Calculations on a Co atom (in C11H10Co2O5; bonded to 5 C, and to Cu of the surface) of the adsorbed product of the step CCTBA → CO* + C11H10Co2O5* (CCTBA dissociates at its Co-C bond) on pristine Cu(111) (coverage 1.14 per nm²) with r²SCAN ΔSCF on r²SCAN+rVV10 geometries (remark: not checked against measurements; the product may have lower forms; less sure for a transition metal in a compound) yield a core-level Co 2p3/2 binding-energy shift (relative to Co bonded to 5 C and Co in gaseous CCTBA, after adding the adsorbate-free surface's work function) of -2.50 eV, an initial-state part of the Co 2p3/2 shift (relative to Co bonded to 5 C and Co in gaseous CCTBA, after adding the adsorbate-free surface's work function) of -0.20 eV and a final-state (screening) part of the Co 2p3/2 shift (relative to Co bonded to 5 C and Co in gaseous CCTBA, after adding the adsorbate-free surface's work function) of -2.30 eV. With PBEsol ΔSCF on r²SCAN+rVV10 geometries, we obtain for a surface Co atom (bonded to 9 Co, and to Cl of the adsorbate; 0.1 Å above the adsorbate-free surface's top heavy atom; one of 3 alike) beside the adsorbed product of the step MoO2Cl2 → MoO2Cl* + Cl* on pristine Co(0001) (coverage 1.19 per nm²) (remark: its lab check passed, but had no case like this; the product may have lower forms; about the mean of a spin-split line) a Co 2p3/2 binding energy shift relative to the substrate peak of -0.22 eV. Calculations on a surface Co atom (bonded to 7 Si, and to Br of the adsorbate; 0.5 Å below the adsorbate-free surface's top heavy atom; one of 2 alike) beside intact adsorbed TiBr4 on Si-terminated bare CoSi2(111) surface (outermost trilayer Si-Co-Si) (coverage 0.91 per nm²) with RPBE ΔSCF on r²SCAN+rVV10 geometries (remark: its lab check passed, but had no case like this; partly dissociated, with a bond stretched by over 18%; at best metastable, as a reacted form is lower) yield a Co 2p3/2 binding energy shift relative to the substrate peak of -0.33 eV.